Calculated properties

According to optB88-vdW, a neutral vacancy on the copper sublattice (site 3 of 5) in Cu₅Ni (space group Amm2) (supercell size: 36 atoms) has a density of states within about 0.4 eV of the Fermi level of 0.506 states/eV per atom. According to BEEF-vdW, a neutral Ca vacancy in Ca3YAu4 (space group Im-3m) (32-atom cell) has a density of states within about 0.4 eV of the Fermi level of 0.674 states/eV per atom. At the PBEsol level, Hf6ZnGa2 (space group P-62m) shows a density of states within about 0.4 eV of the Fermi level of 0.923 states/eV per atom. At the WC level, a neutral vacancy on the gold sublattice (site 3 of 4) in Ag₄Au₇Pd (space group P1̄) (supercell size: 24 atoms) shows a density of states within about 0.4 eV of the Fermi level of 0.291 states/eV per atom. At the PBEsol level, Pb substituting for Ag in AgAl6 (space group R-3m) (1 in 4) shows a density of states within about 0.4 eV of the Fermi level of 0.365 states/eV per atom. According to LDA (VWN), IrNb (space group P4/mmm) has a density of states within about 0.4 eV of the Fermi level of 0.855 states/eV per atom. According to HSE06, gold incorporated on the copper sublattice in CuY₃ (space group P4/mmm) (25% Au doping) has a density of states within about 0.4 eV of the Fermi level of 1.051 states/eV per atom. According to PBEsol, a neutral N interstitial in Mg7In (space group C2/m) (32-atom cell) has a density of states within about 0.4 eV of the Fermi level of 0.409 states/eV per atom. At the HSE06 level, ZrIrSn (space group P-62c) shows a density of states within about 0.4 eV of the Fermi level of 0.265 states/eV per atom. According to PBEsol, Pd₅Ti₃ (space group P4/mmm) has a density of states within about 0.4 eV of the Fermi level of 0.769 states/eV per atom. At the r2SCAN level, ZnRh₃La₂Ge₄ (space group P4̄m2) shows a density of states within about 0.4 eV of the Fermi level of 0.585 states/eV per atom. At the LDA level, Au substituting for Zn in V2Ir3Zn (space group P4/mmm) (1 in 4) shows a density of states within about 0.4 eV of the Fermi level of 0.894 states/eV per atom. At the LDA level, RuLaGe (space group P4/nmm) shows a density of states within about 0.4 eV of the Fermi level of 0.710 states/eV per atom. At the PBEsol level, cadmium incorporated on the gallium sublattice (4-fold site) in Ga₅Ba₆N (space group R3̄c) (on 1 of 10 sublattice sites) shows a density of states within about 0.4 eV of the Fermi level of 0.503 states/eV per atom. At the N12 level, Zn4Ga5Al2 (space group C2/m) shows a density of states within about 0.4 eV of the Fermi level of 0.346 states/eV per atom. According to r2SCAN, carbon incorporated on the nitrogen sublattice (next to 3 Hf and 3 Mo) in MoZr₂HfN₄ (space group P3m1) (on 1 of 16 sublattice sites) has a density of states within about 0.4 eV of the Fermi level of 0.476 states/eV per atom. At the r2SCAN+SOC level, BaSbAs₂ (space group C2/m) shows a density of states within about 0.4 eV of the Fermi level of 0.092 states/eV per atom. According to HSE06, a neutral calcium self-interstitial in GaNi₂Ca₂C (space group Immm) (supercell size: 24 atoms) has a density of states within about 0.4 eV of the Fermi level of 0.293 states/eV per atom. At the r2SCAN level, a neutral Sc vacancy in ScIn2S4 (space group Imma) (28-atom cell) shows a density of states within about 0.4 eV of the Fermi level of 0.190 states/eV per atom. According to LDA, a neutral hydrogen interstitial defect in GeSi₄C₂ (space group Cm) (supercell size: 42 atoms) has a density of states within about 0.4 eV of the Fermi level of 0.140 states/eV per atom. According to PBEsol, Pd6Cu2Ge (space group C2/m) has a density of states within about 0.4 eV of the Fermi level of 0.575 states/eV per atom. According to r2SCAN, nickel incorporated on the cobalt sublattice in CuCo₃S₈ (space group R3̄) (on 1 of 6 sublattice sites) has a density of states within about 0.4 eV of the Fermi level of 0.347 states/eV per atom, a spin polarisation near the Fermi level of 62.45 % and a largest spin moment on one atom of 1.044 μB. According to SOGGA, Mo₃WP₆As₂ (space group Cm) has a density of states within about 0.4 eV of the Fermi level of 0.203 states/eV per atom. At the WC level, GaAl₅Ag₁₂ (space group P6̄2m) shows a density of states within about 0.4 eV of the Fermi level of 0.275 states/eV per atom. At the AM05 level, a neutral vacancy on the niobium sublattice (site 3 of 4) in Nb₁₅Ti (space group Pm3̄m) (supercell size: 32 atoms) shows a density of states within about 0.4 eV of the Fermi level of 1.263 states/eV per atom. According to LDA, PdNiMn₂ (space group P4/mmm) has a density of states within about 0.4 eV of the Fermi level of 0.821 states/eV per atom, a spin polarisation near the Fermi level of -27.98 %, a largest spin moment on one atom of 3.442 μB, a magnetocrystalline anisotropy (positive for an easy axis) of -0.006 meV/atom, a magnetocrystalline anisotropy per volume (positive for an easy axis) of -0.072 MJ/m³ and an orbital moment of the most magnetic element of 0.025 μB. At the r2SCAN level, Nb substituting for W in WSnS4 (space group Cm) (1 in 6) shows a density of states within about 0.4 eV of the Fermi level of 0.305 states/eV per atom. At the LDA level, Ga₂InCa₅ (space group Fmmm) shows a density of states within about 0.4 eV of the Fermi level of 0.838 states/eV per atom. According to r2SCAN-L, Al₂Mo₃Nb₃C₄ (space group P3m1) has a density of states within about 0.4 eV of the Fermi level of 0.557 states/eV per atom. According to PBEsol, Sn substituting for Ga in CaAg2Ga2 (space group I4/mmm) (1 in 18) has a density of states within about 0.4 eV of the Fermi level of 0.475 states/eV per atom. At the r2SCAN+D3(BJ) level, La3Pd3Ag3Al5Ga (space group P2) (far pair) shows a density of states within about 0.4 eV of the Fermi level of 0.604 states/eV per atom. According to optB88-vdW, tantalum incorporated on the tungsten sublattice (site 1 of 2) in W₃O₈ (space group P2/c) (16.7% Ta doping) (remark: doubtful: the average over energy may be far from the value at the Fermi level itself, and can even change the other way) has a density of states within about 0.4 eV of the Fermi level of 0.351 states/eV per atom.